an O vacancy holding one H in amorphous Sn-Zn oxide (Sn:Zn = 1:1), charge -1, with H bonded to Zn at 1.62 Å, Sn at 1.85 Å, and 2.56 Å from the nearest O; r2SCAN meta-GGA (remark: a learned potential made the glass; this method's wavenumbers just missed their lab check); frequency of the highest harmonic H mode 1790 cm-1; Q$_{B}$(H) -0.41 e